Calculated properties

| crystal | space group | theory | result |
|---|---|---|---|
| thortveitite-type Y2Si2O7 | - | r²SCAN | average distance from Y to its 6 nearest neighbors 2.272 Å |
| Y6AsS5 | C2/m, No. 12 | r²SCAN | average distance from Y to its 6 nearest neighbors 2.790 Å |
| Y2BiCu3O6 | C2/m, No. 12 | HSE | average distance from Y to its 6 nearest neighbors 2.281 Å; average distance from Bi to its 6 nearest neighbors 2.384 Å |
| YSc3CNS2 | C2/m, No. 12 | r²SCAN | average distance from Y to its 6 nearest neighbors 2.515 Å; average distance from Sc to its 6 nearest neighbors 2.516 Å |
| LaYSi2 | Amm2, No. 38 | r²SCAN | average distance from Y to its 6 nearest neighbors 3.095 Å |
| La2Y2LuP5 | C2/m, No. 12 | r²SCAN | average distance from Y to its 6 nearest neighbors 2.890 Å; average distance from La to its 6 nearest neighbors 2.950 Å |
| Sr2YScAg2S2Se4 | C2/m, No. 12 | r²SCAN | average distance from Y to its 6 nearest neighbors 2.884 Å; average distance from Sc to its 6 nearest neighbors 2.779 Å |
| YBi3Mo4N12 | C2, No. 5 | r²SCAN | average distance from Y to its 6 nearest neighbors 2.396 Å; average distance from Bi to its 6 nearest neighbors 2.565 Å |